Computed values

Bi₂RuFeO₆ (R3, rhombohedral) (+3% strain applied along the [0001] axis) was studied in PBE, where its net magnetization equals 0.40 Bohr magnetons per atom.
A two-dimensional structure of Bi₂InSbTe₆ (ε_biax = +0.5% in plane) was studied in PBE (remark: doubtful), where its CBM depth below vacuum equals 4.57 eV.
Within MACE-MPA-0 (machine-learned potential), Nb₃CN₂ (Pmmm, orthorhombic) is found to have a heat of formation of -0.80 eV/atom.
rutile-type zirconia was studied in HSE06@PBE, where its calculated electronic band gap equals 5.61 eV. In experiments on ZrO2 (phase not stated), the band gap is 5.8 eV.
MnRu₄ (R-3m, rhombohedral) was studied in MACE-MPA-0 (machine-learned potential), where its volume equals 13.6 A^3/atom.
Within Tersoff (force field), SiGe (P-6m2, hexagonal) is found to have a K0 of 86 GPa.
TaTiV₂O₈ (Cm, monoclinic) was studied in PBEsol, where its ρ equals 5.297 g/cc, its ⟨dNN⟩ equals 1.864 Å, its unit cell dimension a equals 12.32 Å, its unit-cell edge length b equals 3.790 Å, its unit cell dimension c equals 6.453 Å and its conventional unit cell angle β equals 107.4 degrees.
Hf4CN3 (R-3m) was studied in PBE, where its electronic DOS in a window of about ±0.2 eV centered on the Fermi energy equals 0.266 states/eV per atom.
Within PBE+SOC, W₃Mo (P2/m, monoclinic) is found to have an electronic DOS in a window of about ±0.4 eV centered on the Fermi energy of 0.517 states/eV per atom.
Within PBEsol, MnFeGe (P63/mmc) (+6.75% shear strain between [1-100] and [0001]) is found to have a ⟨dNN⟩ of 2.387 Å, a shortest Mn–neighbor distance in the first coordination shell of 2.486 Å and a longest Mn bond length in the first coordination shell of 2.729 Å.
Within LDA, Ta3Mo (P4/mmm) (-2.25% biaxial strain in the (001) plane, other dimensions held) is found to have a ⟨dNN⟩ of 2.746 Å, a shortest Mo–neighbor distance in the first coordination shell of 2.746 Å and a longest Mo bond length in the first coordination shell of 2.746 Å.
Within PBEsol, a two-dimensional structure of WVS₄ (ε_biax = -3% in plane) is found to have an electronic DOS in a window of about ±0.2 eV centered on the Fermi energy of 0.614 states/eV per atom, an E_strain of 27.76 meV/atom and an average in-plane stress (tensile positive) of -4.998 N/m.